Calculated properties

## Si(NH3)H3I [Pmn21]
PBE+D3 results
E_f: -0.29 eV/atom

## KScP2O6 [P6_3/mmc, No. 194]
r2SCAN results
E_f: -2.75 eV/atom

## NaPdF4 [P2_1/c, No. 14]
PBE results
E_f: -1.82 eV/atom

## Eu2Si [Pnma, No. 62]
r2SCAN results
E_f: -0.53 eV/atom

## NaMn2CrO6 [Cm, No. 8]
r2SCAN+rVV10 results
E_f: -2.19 eV/atom

## Th7Ni3 [P6_3mc, No. 186]
r2SCAN results
E_f: -0.26 eV/atom

## KLi2WO3F3 [R3, No. 146]
r2SCAN+rVV10 results
E_f: -2.77 eV/atom

## Mg5(BO3)2I4 [P2]
PBE results
E_f: -2.06 eV/atom

## Pb2TiO3(CO3) [R-3, No. 148]
r2SCAN results
E_f: -1.95 eV/atom

## CoFeS4 [P2_1/c, No. 14]
r2SCAN+rVV10 results
E_f: -0.51 eV/atom

## Li2ZnTiO4 [Pm, No. 6]
HSE06 results
E_f: -2.36 eV/atom

## NiMnS2 [P3m1, No. 156]
r2SCAN results
E_f: -0.68 eV/atom